Computed values

## ordered MgGe0.5Si0.5N2 (space group #7), +0.75% uniaxial strain parallel to [100]
PBE0 results
calculated VBM–CBM gap: 5.8 eV

## H2K5P (space group #123)
PBE+D3(BJ) results
remark: without LO-TO splitting
top zone-centre optical mode: 703 cm-1